Calculated properties

Crystal; Space group; Case; Method; Remark; Result
Yb2Ge; Pnma; (210) surface, ending in Ge over Yb; r2SCAN; -; vacuum work function 3.39 eV
B-type Sc2O3; C2/m; interstitial H, in the growth that favours it most; r²SCAN with HSE06 band edges; -; "formation energy in the +1 charge state with the Fermi level at the valence band maximum -1.60 eV; formation energy in the -1 charge state with the Fermi level at the valence band maximum 5.63 eV"
orthorhombic CsSCN(100) surface; Pnma, #62; terminated by S over CsC; r²SCAN+rVV10; -; directionally averaged tensile surface stress 0.1 N/m
orthorhombic Cd3TeS2; Fdd2, #43; point defect N_S, 8a site (0, 0, 0.64), most favorable growth conditions for the defect; r²SCAN+rVV10 with HSE06 band edges; further charges may be stable; "formation energy in the +2 charge state with the Fermi level at the valence band maximum 3.46 eV; formation energy in the +1 charge state with the Fermi level at the valence band maximum 3.66 eV; formation energy in the 0 charge state with the Fermi level at the valence band maximum 3.23 eV; formation energy in the -1 charge state with the Fermi level at the valence band maximum 3.58 eV"
monoclinic Sb3O4Cl(210) surface; P2/c, #13; terminated by SbOCl over Sb; r2SCAN; -; surface energy per unit area 0.26 J m-2
Sc2Te0.75Se2.25; Fddd, #70; random alloy; r²SCAN+rVV10; -; V/N 25.3 Å³ per atom
ZnGexSi1−xP2 (x = 0.75); I-42d, #122; random alloy; r2SCAN; -; V/N 19.6 Å³ per atom
Sr6CaHf(BO3)6; R-3; Be on B's site; r²SCAN with HSE06 band edges; -; "E_ZPL (electron capture, initial charge 0) 5.03 eV; reorganisation energy λ for electron capture by a centre of charge 0 1.48 eV; mean phonon energy ħω for electron capture at q = 0 66 meV; lower bound on the Huang–Rhys factor S for electron capture in charge state 0 22.5; classical barrier for nonradiative electron capture in the 0 charge state 2.12 eV; photoluminescence peak energy for radiative recombination of a conduction-band electron with the defect in charge state 0 3.55 eV"
monoclinic TcSbO2F8(010) surface; P21/c, #14; terminated by a half layer of O2F2 over Tc, 2 F, F, 2 F, SbOF2, SbOF2, 2 F, F, 2 F, Tc, O2F2 and Tc, from the bulk band edges; r²SCAN+rVV10; -; VBM depth below vacuum 9.58 eV
tetragonal Ni5AsTe2; I4/mmm, #139; -; r²SCAN+rVV10; -; "shortest Ni–As distance 2.45 Å; nearest-neighbour Ni–Ni distance 2.45 Å; shortest Ni–Te distance 2.49 Å"
cubic hafnium indium boride Hf3InB(111) surface; Pm-3m, #221; terminated by Hf3In over B; r2SCAN; -; vacuum work function 4.23 eV
orthorhombic lanthanum indium telluride La3InTe6(111) surface; Cmc21, #36; terminated by La over Te, from the bulk band edges; r²SCAN+rVV10; -; VBM depth below vacuum 5.14 eV